Calculated properties

PBEsol run on Bi2PtPd (P-3m1, #164) finished: volume = 22.4 Å³ per atom
HSE06 run on TlFr4Br5 (I4, #79), (100) facet, 11.3 Å thin film (remark: doubtful: it includes the strain energy of another functional's geometry) finished: surface energy = 0.10 J/m²
r2SCAN run on NiTi2, (101) surface slab, thickness ≈ 14 Å, indexed as {310} in the underlying cubic cell, Zr substituted for the outermost Ti finished: density of states within about 0.2 eV of the Fermi level = 0.850 states/eV per atom
r2SCAN run on Cu4ZrYSi4 (P4/mmm, #123), Fe_Cu defect, 25% Fe doping finished: density of states within about 0.4 eV of the Fermi level = 0.343 states/eV per atom, spin polarisation near the Fermi level = -16.30 %, net spin moment of the cell = 1.639 μB, largest spin moment on one atom = 1.833 μB
PBEsol+U run on In4Zn4PO9 (Cm, #8), long dopant–dopant distance finished: net spin moment of the cell = 1.998 μB, largest spin moment on one atom = 0.330 μB
AM05 run on Ru3CuAl8 (Immm) (remark: doubtful: it includes the strain energy of another functional's geometry) finished: energy of formation = -0.50 eV per atom
GW (G0W0@PBEsol) run on VNa2KO4 (I-42m, #121) finished: calculated smallest direct gap = 7.104 eV
LDA run on AlAg3 (C2/c, #15), Al_Ag⁰ defect (next to 9 Ag and 3 Al), supercell of 32 atoms, under silver-rich conditions (remark: doubtful: it includes the strain energy of another functional's geometry) finished: defect formation energy = 0.22 eV
BLYP run on Al7P6As (Imm2), Mg substituting for Al (site 1 of 4), 1 in 14 (remark: doubtful: it includes the strain energy of another functional's geometry) finished: substitution energy = 1.27 eV
HSE06 run on InLaSe3 (P21/m) finished: energy of formation = -1.40 eV per atom
r2SCAN run on Mo8W5Nb3 (Cmmm, #65), Zr_Nb defect (site 1 of 2), 16.7% Zr doping finished: lattice constant a = 3.180 Å, lattice constant b = 4.518 Å, lattice constant c = 36.08 Å, mean distance from the doped site to its 8 nearest neighbours = 2.825 Å, change in volume per atom = 0.580 %
r2SCAN+D3(BJ) run on V4O3F5 (Imm2, #44), Ti_V defect (next to 3 F and 3 O), 1-in-12 replacement finished: net spin moment of the cell = 26 μB, largest spin moment on one atom = 2.046 μB
r2SCAN run on BaSiO3 (R-3m, #166) finished: elastic constant C44 = 76.50 GPa, Poisson's ratio (Hill average) = 0.237, longitudinal speed of sound in a polycrystal = 6.807 km/s, transverse speed of sound in a polycrystal = 3.998 km/s, elastic Debye temperature = 578.7 K
r2SCAN run on UO3 (P212121, #19), H_O defect (site 1 of 3), 1-in-24 replacement (remark: doubtful: it includes the strain energy of another functional's geometry) finished: substitution energy = 3.60 eV
PBEsol run on Al5Ni2TaTi2 (P4/mbm, #127), (100) facet, 8.6 Å thin film finished: surface energy = 1.76 J/m²
HSE06+D3 run on InSe (R-3m, #166) finished: lattice constant a = 4.036 Å, lattice constant c = 25.78 Å, density = 5.309 g/cm³, mean distance to the nearest neighbour = 2.642 Å, mean distance from Se to its 3 nearest neighbours = 2.642 Å [observed: InSe (rhombohedral, R3m): density 5.59 g/cm³]
r2SCAN run on BaSb2Ga2O7 (R32, #155) finished: energy of formation = -2.06 eV per atom
LDA run on Mg3Y3Pt2Al (P31m), La substituting for Y, 1 in 9 finished: density of states within about 0.4 eV of the Fermi level = 0.689 states/eV per atom
LDA run on Ta2Si (Pnma, #62), (100) facet, 10.1 Å thin film finished: work function = 4.03 eV
HSE06 run on In4Ba3Ge2 (C2/m, #12), (010) facet, 7.1 Å thin film finished: calculated band gap = 0.00 eV
r2SCAN+D3(BJ) run on PdSrSb (I41md, #109) finished: density of states within about 0.4 eV of the Fermi level = 0.414 states/eV per atom
HSE06 run on α-GaF3, (10-10) facet, 7.2 Å thin film (remark: doubtful: two programs disagree under PBEsol) finished: surface energy = 0.69 J/m²
PBEsol run on Heusler InPd2Sc (Fm-3m, #225), (110) facet, 9.2 Å thin film finished: density of states within about 0.2 eV of the Fermi level = 0.493 states/eV per atom
MS-B86bl run on Pt3V2 (I4/mmm, #139), Pt_V⁰ defect, 25-atom supercell finished: density of states within about 0.4 eV of the Fermi level = 0.827 states/eV per atom